Simulation summary

Q: What does DFT (r2SCAN) give for Zn3GeO4 (P1)?
A: The mean electron effective mass is 0.49 electron masses.